Task: estimate the MACE-MPA-0 (machine-learned potential) result for Sn3Ge12C [P3m1].
Answer: c44 25.33 GPa, νH 0.302, empirical-model Hv 4.209 GPa, polycrystalline longitudinal sound velocity 4.300 km s⁻¹, transverse elastic wave velocity in the polycrystal 2.291 km s⁻¹ and Debye temperature derived from elastic moduli 263.4 K

Q: What does SevenNet-0 (machine-learned potential) give for Zr2BiN [P63/mmc] (remark: doubtful: it relaxed to a cell whose proportions differ from the given one's by over 8%)?
A: The c44 is 33.05 GPa, the νH is 0.382, the polycrystalline longitudinal sound velocity is 4.332 km s⁻¹, the transverse elastic wave velocity in the polycrystal is 1.891 km s⁻¹ and the Debye temperature derived from elastic moduli is 240.7 K.

Q: What does PBEsol give for HgCd3S3Te [R3m]?
A: The c44 is 12.68 GPa, the νH is 0.373, the polycrystalline longitudinal sound velocity is 3.571 km s⁻¹, the transverse elastic wave velocity in the polycrystal is 1.606 km s⁻¹ and the Debye temperature derived from elastic moduli is 179.5 K.

Q: What does PET-OMat-S (machine-learned potential) give for Nb3Ru4Ni [I4/mmm]?
A: The c44 is 89.23 GPa, the νH is 0.365, the polycrystalline longitudinal sound velocity is 5.537 km s⁻¹, the transverse elastic wave velocity in the polycrystal is 2.551 km s⁻¹ and the Debye temperature derived from elastic moduli is 344.9 K.

Task: estimate the PET-OMat-S (machine-learned potential) result for Y2RuCo3 [R-3m].
Answer: c44 31.66 GPa, νH 0.358, polycrystalline longitudinal sound velocity 4.407 km s⁻¹, transverse elastic wave velocity in the polycrystal 2.074 km s⁻¹ and Debye temperature derived from elastic moduli 276.2 K

Task: estimate the MACE-MPA-0 (machine-learned potential) result for Cu2VGaO4 [P-6m2].
Answer: c44 26.77 GPa, νH 0.347, polycrystalline longitudinal sound velocity 5.983 km s⁻¹, transverse elastic wave velocity in the polycrystal 2.894 km s⁻¹ and Debye temperature derived from elastic moduli 426.5 K

Task: estimate the LDA result for SnGeSe2 [P4/mmm].
Answer: c44 26.46 GPa, νH 0.225, polycrystalline longitudinal sound velocity 4.409 km s⁻¹, transverse elastic wave velocity in the polycrystal 2.626 km s⁻¹ and Debye temperature derived from elastic moduli 302.4 K

Task: estimate the MACE-MPA-0 (machine-learned potential) result for VWMn4 [P-3m1] (at the lattice parameters of NbWMn4).
Answer: c44 71.68 GPa, νH 0.300, polycrystalline longitudinal sound velocity 5.098 km s⁻¹, transverse elastic wave velocity in the polycrystal 2.726 km s⁻¹ and Debye temperature derived from elastic moduli 387.2 K

Q: What does PET-OMAD-S (machine-learned potential) give for MgCu2SiSe4 [I-42m]?
A: The c44 is 33.42 GPa, the νH is 0.346, the polycrystalline longitudinal sound velocity is 4.459 km s⁻¹, the transverse elastic wave velocity in the polycrystal is 2.164 km s⁻¹ and the Debye temperature derived from elastic moduli is 260.2 K.

Task: estimate the MACE-MPA-0 (machine-learned potential) result for ZnAl4As4Se [R3m].
Answer: c44 29.88 GPa, νH 0.309, polycrystalline longitudinal sound velocity 5.610 km s⁻¹, transverse elastic wave velocity in the polycrystal 2.948 km s⁻¹ and Debye temperature derived from elastic moduli 343.2 K

Q: What does GFN1-xTB (tight binding) give for In6NP4As [P3m1]?
A: The c44 is 10.84 GPa, the νH is 0.369, the empirical-model Hv is 2.709 GPa, the polycrystalline longitudinal sound velocity is 4.183 km s⁻¹, the transverse elastic wave velocity in the polycrystal is 1.903 km s⁻¹ and the Debye temperature derived from elastic moduli is 217.9 K.

Q: What does PBEsol give for RbAg2TlSe2 [P-3m1]?
A: The c44 is 15.09 GPa, the νH is 0.302, the polycrystalline longitudinal sound velocity is 2.920 km s⁻¹, the transverse elastic wave velocity in the polycrystal is 1.555 km s⁻¹ and the Debye temperature derived from elastic moduli is 173.1 K.